DFT results

A neutral oxygen vacancy (V_O) in FeTaO4 in I4_1md, no. 109 (O-rich) was studied in DFT (r2SCAN), where its defect formation enthalpy ΔH_f equals 4.14 eV. KAsSe2 in Cc, no. 9 was studied in DD-r2SCANH with spin-orbit coupling, where its calculated bandgap equals 2.74 eV. Within DFT (r2SCAN), monoclinic Li2ZrO3 in C2/c is found to have a theoretical density of 4.20 g/cm^3, a decomposition energy ΔE_d (compound minus competing phases) of -19 meV per atom and a cohesion energy of 5.84 eV per atom. Experimentally, it has a density of 4150 kg/m³ (298 K, theoretical density). A tantalum vacancy (V_Ta) in AlTaO4 in Pbcn, no. 60 was studied in r2SCAN, against HSE06's band edges, where its depth of the donor charge transition level from the CBM equals 3.90 eV, its acceptor ionization energy ΔE_A from the valence band edge equals 1.93 eV and its depth ΔE of the deepest defect level from the closer of E_c and E_v equals 2.47 eV. LiV2O5 in Pmn2_1, no. 31 was studied in r2SCAN+U, where its G-modulus equals 31 GPa and its modulus of elasticity in tension equals 79 GPa. Within DFT (r2SCAN), a MgNbFe4(110) slab in F-43m, no. 216 is found to have a specific surface energy of 2.33 J m⁻². Cu2TiSe3 in C2/m, no. 12 (elements: metals) was studied in r2SCANh, where its energy cost of the most favourable interchange of two atoms of different species equals 1.33 eV. Within DFT (r2SCAN), Sc16Al47Si in I4/mmm, no. 139 is found to have a total magnetic moment per atom of 0.00 μB per atom. a BaCd11(001) slab in I4_1/amd, no. 141 was studied in DFT (r2SCAN), where its specific surface energy equals 0.72 J m⁻². a CaRh3P2(001) slab in C2/m, no. 12 was studied in DFT (r2SCAN), where its specific surface energy equals 1.53 J m⁻². Within DFT (r2SCAN), CeIrGe in Pnma, no. 62 is found to have a formation enthalpy of -0.93 eV per atom. beta-TaRu was studied in DFT (r2SCAN), where its maximum local magnetic moment equals 0.51 μ_B, its saturation magnetization equals 0.20 T, its absolute spin polarisation at the Fermi level equals 59 % and its energy by which FM order is favored over the best competing order equals 4.6 meV per magnetic atom. CuAu2SbO4 in P1, no. 1 was studied in hybrid DFT (HSE06), where its calculated direct band gap equals 0.88 eV and its bandgap calculated with spin–orbit coupling (SOC) equals 0.52 eV. Within r2SCAN+rVV10, ScInS3 in I4_1/amd, no. 141 (elements: metals) is found to have an energy cost of the most favourable interchange of two atoms of different species of -0.06 eV. Within r2SCAN+U, scaled to measurement, ZnSc2O4 spinel is found to have an E_em(Mn²⁺) from r²SCAN+U of 2.59 eV. Within DFT (r2SCAN), UCo2 in Fd-3m, no. 227 is found to have a calculated bandgap of 0.00 eV. As measured, it has a band gap of 0 eV (a metal, no gap). Within the study of adsorption in HSE06+D4 (starting from r2SCAN+rVV10's structures), a RbNb6Se8(10-10) slab in P-3, no. 147 is found to have a CO adsorption energy (HSE06+D4) of -2.62 eV. Within DFT (r2SCAN), LiBiSi2O6 in C2/c, no. 15 is found to have a calculated direct band gap of 4.28 eV. La2Rh2Cd in P4/mbm was studied in DFT-LDA, where its formation enthalpy equals -0.59 eV per atom. SrYAgSe3 in Cmcm was studied in DFT (r2SCAN), where its total magnetic moment per atom equals 0.00 μB per atom. Within r2SCAN+U, a LuCrO3(100) slab in Pnma, no. 62 (on: cation) (remark: with the H2O split) is found to have a cation-site H2O adsorption energy of -2.47 eV and an adsorption energy difference (CO minus H2O) at a metal or metalloid cation site of 1.74 eV. Within strained cells' stresses (r2SCAN+rVV10), MgCdSn2As4 in I-4, no. 82 (temperature: 300, carriers: holes, doping: 19) is found to have an input longitudinal modulus for the AMSET calculation of 90 GPa. Within DFT (r2SCAN), the (2-1-12) surface of Hf6CN in P-31c (remark: on (2−1−12), next to Hf) is found to have a r2SCAN final-state (FS) energy of H2 split into neighbouring adsorbates of -2.15 eV. a cubic double perovskite Ba2YMoO6(110) slab was studied in DFT (r2SCAN), where its work function equals 3.31 eV. Within DFT (r2SCAN), Rh3CuZn4 in I4/mmm is found to have an average volume per atom of 13.1 Å3/atom. BaThO3 in Pnma was studied in hybrid DFT (HSE06), where its calculated bandgap equals 5.53 eV. Interstitial F in As2O3 in P21 was studied in r2SCAN+rVV10, against HSE06's band edges, where its acceptor ionization energy ΔE_A from the valence band edge equals 1.51 eV and its depth ΔE of the deepest defect level from the closer of E_c and E_v equals 1.51 eV. CuTaO3 in R-3, no. 148 was studied in r2SCAN+U, where its theoretical density equals 8.27 g/cm^3 and its decomposition energy ΔE_d (compound minus competing phases) equals 102 meV per atom. orthorhombic ZnSnN2 in Pna21 was studied in hybrid DFT (HSE06), where its calculated bandgap equals 1.36 eV. Within DFT (r2SCAN), interstitial Co in V8C7 in P4332 is found to have an E_b of one added Co atom of -3.59 eV, a relaxation volume of one Co interstitial of 9.2 Å³ and a M_tot(host cell + one Co atom) − M_tot(host cell) of 0.00 μ_B. Within hybrid DFT (HSE06), La4AuCl3 in I4/mmm, no. 139 is found to have a calculated bandgap of 0.00 eV. an YAg8Ga7O16(10-2) slab in P1, no. 1 was studied in DFT (r2SCAN), where its specific surface energy equals 0.97 J m⁻².